SevenNet-l3i5 (machine-learned potential) gives rhombohedral ordered Ga0.875Al0.125P0.5As0.5 [No. 160] an average volume per atom of 22 Å^3/atom.
r²SCAN predicts that monoclinic Al4 As1 N2 P1 [No. 8] has an average distance from the Al site to its first coordination shell of 2.069 angstrom.
r²SCAN gives FeNi2S4 [C2/m] (remark: doubtful: it relaxed to a cell whose proportions differ from the given one's by over 8%) a DOS near E_F (about ±0.2 eV) of 0.409 states/eV per atom, a spin polarization P close to the Fermi level of -59.83 %, a Hill-averaged shear modulus G_H of 42.47 GPa, a polycrystalline Young's modulus (Hill) of 108.2 GPa, a largest local magnetic moment (spin contribution) of 3.395 μ_B and a ν_H of 0.274.
HSE06 predicts that rhombohedral ruthenium antimonide (Ru2Sb3) [No. 167] has a calculated band gap of 0.0 eV.
N12 gives Cu3S2Se [R3m] a lowest zone-center optical phonon frequency (negative if imaginary) of 48.10 cm-1.
r²SCAN+D3(BJ) predicts that Se [C2/m] has a volumetric mass density of 5.851 g cm⁻³, an average nearest-neighbor distance of 2.637 angstrom, a lattice parameter along the a axis of 6.848 angstrom, a lattice parameter b of 3.785 angstrom, a c-axis length of 5.191 angstrom and a β angle of the conventional unit cell of 92.19 degrees. Measurements on Se (gray (metallic), hexagonal, P3121) find a density of 4.81 g/cm³ (293 K).
SCAN+rVV10 gives Zr2W3Ni [C2] (at 8 GPa) a DOS near E_F (about ±0.2 eV) of 0.913 states/eV per atom.
vdW-DF3-opt1 gives tetragonal intermetallic Sc2Rh4CdAl [No. 123] a DOS near E_F (about ±0.2 eV) of 0.327 states/eV per atom.